Calculated properties

Crystal, Case, Functional, Remark, E_vac − E_CBM [eV]
Bi2Se2Te, "atomically thin sheet, -1% biaxial strain in its plane", GGA-PBE, -, 4.74
GaSe, "atomically thin sheet, -1.5% uniaxial strain in its plane, at right angles to a shortest lattice vector", HSE06@PBE, -, 3.60
BiSb3Se2Te4, "atomically thin sheet, +1.6% uniaxial strain in its plane, at right angles to a shortest lattice vector, other dimensions held", HSE06 hybrid DFT, -, 4.35
ordered Sn0.5Si0.5SSe, "atomically thin sheet, +6% biaxial strain in its plane", DFT-LDA, doubtful, 6.43
ordered GeS0.5Se0.5, "atomically thin sheet, +2.4% biaxial strain in its plane", revTPSS, -, 3.46
GeSb2Te4, atomically thin sheet, revTPSS, doubtful, 4.11
NbAlAs2Br2, "atomically thin sheet, -0.8% biaxial strain in its plane", GGA-PBE, doubtful, 4.90
HfSSe, sheet, HSE06@PBE, -, 4.61
ordered In0.5Ga0.5S0.5Se0.5, "atomically thin sheet, +1% biaxial strain in its plane", HSE06@PBE, -, 4.41
SnO, sheet, vdW-DF-cx, -, 3.08
Sb3GaSe4Te2, "sheet, +1.5% biaxial strain in its plane", GGA-PBE, doubtful, 4.60
CdPbO2, sheet, DFT-LDA, doubtful, 2.82
Sn3PbO4, atomically thin sheet, GGA-PBE, doubtful, 2.09
Ga3Se2S, "atomically thin sheet, +3% biaxial strain in its plane", AM05, -, 4.36
Al4N3Cl3, sheet, GGA-PBE, doubtful, 3.52
BP, sheet, PBEsol+D3(BJ), -, 4.30